Calculated properties

At the r2SCAN+rVV10 level, CsSb2Se4 (P-1) shows a pressure derivative of the band gap of -105 meV/GPa, a computed volume deformation potential of the band gap aV of 2.10 eV, a computed change in the smallest direct energy gap per unit volumetric strain of 1.93 eV and a bulk modulus −V(∂P/∂V) of 19.9 GPa.
According to HSE06, DyMoO4F (P21/c) (remark: 4f levels left out) has a computed bandgap of 5.27 eV.
According to r2SCAN, Ti4CoSb2 (I4/mcm) has an average Bader charge of Ti of 1.13 e, an average Bader charge of Co of -1.77 e and an average Bader charge of Sb of -1.37 e.
According to r2SCAN, Hf5P6 (C2/m) has a C46 of 28.8 GPa.